Computed values

At the DFT-PBE level, the (1 0 0) face of Sc$_5$InN$_6$ (C2/m) (20.5 Å film) shows an ionization potential (IP) of 3.80 eV.

According to MACE-MPA-0 (machine-learned potential), Ga on the Be site in beta-beryllia (1 in 16) has a ΔE$_{sub}$ of 4.35 eV.

At the DFT-PBEsol level, Sr$_2$ZrSnO$_6$ (I4/m) shows a cell parameter a of 5.720 Å and a c-axis lattice parameter of 8.258 Å.

At the PBE+D3(BJ) level, the (100) surface of LaTeF (P4/nmm) (6.4 Å film) shows an ionization potential (IP) of 4.16 eV.

According to DFT-PBEsol, CuBiOTe (P4/nmm) has a cell volume per atom of 19.0 A^3/atom.

According to DFT-r2SCAN, Sb substituting for Zn (next to 1 Se and 3 Te) in Zn2SeTe (R3m) (1 in 14) has a cell parameter a of 4.167 Å, a c-axis lattice parameter of 20.99 Å, an avg. dopant–NN distance (4 neighbors) of 2.930 Å and a relative change in mean atomic volume of 2.728 %.

At the DFT-PBEsol level, the (11$\bar{2}$0) face of Zn$_5$S$_2$Te$_3$ (R3m) (8.2 Å film) shows a surface energy of 0.26 J/m².

According to DFT-HSE06, the (010) surface of Hg2ZnTe3 (Imm2) (13.8 Å film) has a calculated direct band gap of 1.283 eV.

According to SCAN, Sb on the Cd site in ilmenite-type cadmium metagermanate (25% Sb) has a cell spin magnetic moment of 0.968 μB and a maximum spin magnetic moment on a single atom of 0.162 μB.

According to PET-MAD-S 1.6 (machine-learned potential), Ga$_3$P$_2$As (P3m1) has an enthalpy of formation of -0.49 eV atom⁻¹.

At the r2SCAN+rVV10 level, a sheet of BiSb3Te6 (Pm) (1 layer) shows an ionization potential (IP) of 5.17 eV.

At the r2SCAN+rVV10 level, a neutral Na-site vacancy in sodium iron arsenide (NaFeAs) (P4/nmm) (24-atom cell, from the pure elements) shows an energy of formation of 1.05 eV.